Formula & Space group & Case & Method & Remark & Result \\
\hline
baddeleyite-type HfO2 & - & P substituting for Hf, total magnetic moment 0 μB for q = +1 and 1 μB for q = 0, metastable configuration at q = 0 & DFT (r2SCAN) & one charge is never the lowest (negative U) & offset ΔQ of the potential energy curve minima for charge states +1 and 0 3.31 amu^½ Å; maximum displacement of any atom between the q = +1 and q = 0 geometries 0.18 angstrom \\
4H-SiC & P63mc & Ta substituting for Si, at the k site of Si, total magnetic moment 1 μ_B for q = 0 and 2 μ_B for q = -1 & DD-r2SCAN & - & offset ΔQ of the potential energy curve minima for charge states 0 and -1 2.03 amu^½ Å; maximum displacement of any atom between the q = 0 and q = -1 geometries 0.14 angstrom \\
O_i point defect near the interface of a-HfO2 on a-In3GaZn2O8 & - & 5.9 Å from interface 1 in a-HfO2, coordinated by 2 Hf and 1 O in the +2 charge state and by 3 Hf in the -2 charge state & hybrid DFT (HSE06) & one site in one model; a metastable level; the glass itself may hold the carrier; this method missed its lab check; includes rebonding & total mass-weighted displacement, 0/-1 5.1 amu^½ Å \\
β-Si3N4 & - & O substituting for N, N site with Si coordination number 3 and average bond distance 1.73 Å, supercell moment 0 μB for charge +1, 1 μB for charge 0 & DD-r2SCAN & one charge is never the lowest (negative U) & offset ΔQ of the potential energy curve minima for charge states +1 and 0 6.06 amu^½ Å; maximum displacement of any atom between the q = +1 and q = 0 geometries 1.08 angstrom \\
an O vacancy near the interface of SiO2 on Si(001) (model 3) & - & 2.7 Å into the amorphous SiO2 from interface 1, at a site bonded to 2 Si & hybrid DFT (HSE06) & one site in one model; one charge is only metastable; this method missed its lab check; includes rebonding & total mass-weighted displacement, +1/0 12.3 amu^½ Å \\
diamond-cubic Ge & Fd-3m & Ir on a lattice site, μ_tot(q = +1) = 0 μB, μ_tot(q = 0) = 1 μB & HISS & - & offset ΔQ of the potential energy curve minima for charge states +1 and 0 2.90 amu^½ Å; maximum displacement of any atom between the q = +1 and q = 0 geometries 0.12 angstrom \\
α-quartz SiO2 & P3221 & interstitial Pt, net spin 1 μB at charge -1 and 0 μB at charge -2, in a metastable form at charge -2 & DFT (r2SCAN) & one charge is never the lowest (negative U) & offset ΔQ of the potential energy curve minima for charge states -1 and -2 5.74 amu^½ Å; maximum displacement of any atom between the q = -1 and q = -2 geometries 0.32 angstrom \\
diamond cubic Si & - & defect pair of Ga on a lattice site and a Si vacancy, μ_tot(q = 0) = 1 μB, μ_tot(q = -1) = 2 μB & DD-r2SCAN & the spin is unsure & offset ΔQ of the potential energy curve minima for charge states 0 and -1 2.83 amu^½ Å; maximum displacement of any atom between the q = 0 and q = -1 geometries 0.21 angstrom \\
α-Al2O3 & R-3c & Ca on Al's site, net spin 3 μB at charge +2 and 2 μB at charge +1 & DFT (r2SCAN) & the spin is unsure; one charge would lose its carrier to a band & offset ΔQ of the potential energy curve minima for charge states +2 and +1 1.14 amu^½ Å; maximum displacement of any atom between the q = +2 and q = +1 geometries 0.10 angstrom \\
V_O near the SiO2/Si0.75Ge0.25(001) interface, Si0.75Ge0.25 strained to Si & - & interface 2, depth 4.5 Å into a-SiO2, 2 silicon neighbors & hybrid DFT (HSE06) & one site in one model; one charge is only metastable; not converged with the cell's size; this method missed its lab check; includes rebonding & total mass-weighted displacement, +2/0 19.0 amu^½ Å \\
InGaZnO4 & P2/m & defect pair of a Zn-on-Ga antisite defect and H in an interstitial position, cation-ordered structure, total magnetic moment 1 μB for q = +1 and 0 μB for q = 0 & hybrid DFT (HSE06) & - & offset ΔQ of the potential energy curve minima for charge states +1 and 0 2.88 amu^½ Å; maximum displacement of any atom between the q = +1 and q = 0 geometries 0.27 angstrom \\
beta-Ga2O3 & C2/m & Pt on Ga's site, on the Ga site with 6 O neighbours at a mean 2.00 Å, net spin 1 μB at charge 0 and 0 μB at charge -1 & HISS & - & offset ΔQ of the potential energy curve minima for charge states 0 and -1 2.87 amu^½ Å; maximum displacement of any atom between the q = 0 and q = -1 geometries 0.45 angstrom \\
bixbyite In2O3 & Ia-3 & Cr substituting for In, In site with O coordination number 6 and average bond distance 2.18 Å, supercell moment 2 μB for charge +1, 3 μB for charge 0, metastable atomic arrangement for charge +1 & DFT (r2SCAN) & - & offset ΔQ of the potential energy curve minima for charge states +1 and 0 1.39 amu^½ Å; maximum displacement of any atom between the q = +1 and q = 0 geometries 0.13 angstrom \\
wurtzite GaN & P63mc & defect pair of Cd substituting for Ga and Si substituting for Ga, μ_tot(q = +1) = 1 μB, μ_tot(q = 0) = 0 μB & HISS & - & offset ΔQ of the potential energy curve minima for charge states +1 and 0 1.89 amu^½ Å; maximum displacement of any atom between the q = +1 and q = 0 geometries 0.12 angstrom \\
zincblende Si0.5Ge0.5 & - & defect pair of C substituting for Si and a vacant Si site, ordered compound, not a random alloy, M_tot(q = +1) = 1 μB, M_tot(q = 0) = 0 μB & hybrid DFT (HSE06) & the same atoms are lower as another defect; the spin is unsure; may be a broken-symmetry spin state & offset ΔQ of the potential energy curve minima for charge states +1 and 0 4.54 amu^½ Å; maximum displacement of any atom between the q = +1 and q = 0 geometries 0.33 angstrom \\
wurtzite AlN & P63mc & Ru on Al's site, net spin 1 μB at charge 0 and 2 μB at charge -1 & DFT (r2SCAN) & the spin is unsure & offset ΔQ of the potential energy curve minima for charge states 0 and -1 0.95 amu^½ Å; maximum displacement of any atom between the q = 0 and q = -1 geometries 0.12 angstrom \\
C & Fd-3m & Ge on C's site next to a vacancy of C, net spin 1 μB at charge -1 and 0 μB at charge -2 & HISS & - & offset ΔQ of the potential energy curve minima for charge states -1 and -2 0.39 amu^½ Å; maximum displacement of any atom between the q = -1 and q = -2 geometries 0.04 angstrom \\
ordered Hf0.5Zr0.5O2 & Pc & Mg substituting for Hf, μ_tot(q = -1) = 1 μB, μ_tot(q = -2) = 0 μB & hybrid DFT (HSE06) & one charge is never the lowest (negative U) & offset ΔQ of the potential energy curve minima for charge states -1 and -2 2.79 amu^½ Å; maximum displacement of any atom between the q = -1 and q = -2 geometries 0.17 angstrom \\